Calculated properties

| Formula | System | Method | Remark | Xe 3d5/2 chemical shift referenced to the xenon atom bonded to 2 F in the free XeF2 molecule [eV] |
|---|---|---|---|---|
| Si(100)-2×1 surface saturated with H–Si–Si–NH2 dimers, all oriented the same way within a row | Xe atom (no bond to the surface) of reacted XeF2 (split into Xe (with no bond to the surface) and 2 × F (on Si)), 0.85 nm⁻² coverage | HSE06 ΔSCF on r2SCAN+rVV10 geometries | not checked against measurements; other products may be lower | -4.73 |